DFT results

Task: estimate the r2SCAN result for dysprosium arsenide [Fm-3m, #225].
Answer: phonon-limited resistivity at 300 K along the most conductive direction (r2SCAN) 29.68 micro-ohm cm, resistivity anisotropy ρ_max/ρ_min (r2SCAN) 1.00, resistivity due to phonon scattering at 77 K, calculated with Ziman's formula 4.13 micro-ohm cm, phonon-limited temperature coefficient of resistivity α (r2SCAN, 300 K) 0.365 % per K, Drude momentum relaxation time at T = 300 K calculated with r²SCAN 40.3 fs and r2SCAN plasma frequency 2.02 eV

Q: What does r2SCAN give for Li2PtAs [F-43m, #216]?
A: The phonon-limited resistivity at 300 K along the most conductive direction (r2SCAN) is 49.42 micro-ohm cm, the resistivity anisotropy ρ_max/ρ_min (r2SCAN) is 1.00, the r2SCAN electron-phonon resistivity at 77 K in the Ziman approximation is 11.06 micro-ohm cm, the phonon-limited temperature coefficient of resistivity α (r2SCAN, 300 K) is 0.344 % per K, the Drude momentum relaxation time at T = 300 K calculated with r²SCAN is 2.8 fs and the r2SCAN plasma frequency is 5.91 eV.